{"compound": "Rh", "system": "(110)-oriented slab, ~13 Å thick, outermost Rh replaced by Ni", "method": "GGA-PBEsol", "workfunction [eV]": 4.79}
{"compound": "Sn5Sb(010) slab", "space_group": "Cm, #8", "system": "t_film = 12.1 Å", "method": "rev-vdW-DF2", "workfunction [eV]": 4.27}
{"compound": "MnAlGe", "system": "(100)-oriented slab, ~8 Å thick, outermost Mn replaced by Hf", "method": "optB86b-vdW", "workfunction [eV]": 3.70}
{"compound": "RuNiSi2", "space_group": "P21", "system": "(001) surface, 13.7 Å film", "method": "PW91", "workfunction [eV]": 4.46}
{"compound": "AuCdSn2(10-10) slab", "space_group": "P-3m1, #164", "system": "t_film = 3.9 Å", "method": "GGA-PBEsol", "workfunction [eV]": 4.38}
{"compound": "Ta2C(001) slab", "space_group": "Pbcn, #60", "system": "t_film = 8.1 Å", "method": "WC", "workfunction [eV]": 3.18}
{"compound": "Fe2CoNi(110) slab", "space_group": "Pmmm, #47", "system": "t_film = 7.9 Å", "method": "LDA", "workfunction [eV]": 5.43}
{"compound": "Al(311) slab", "system": "t_film = 6.1 Å", "method": "GGA-PBEsol", "workfunction [eV]": 4.20, "experiment": "Al (Fm-3m): work function 4.2 eV (average value)"}